- W substituting for Ru at the Σ3 (111)[1-10] symmetric tilt grain boundary in CsCl-type RuAl, 6.49 solute atoms per nm²: r2SCAN minimum W-Ru distance 2.36 Å, minimum W-Al distance 2.68 Å, Bader charge q_B of the W impurity -0.08 e, additional expansion perpendicular to the boundary plane vs. the clean boundary 0.30 Å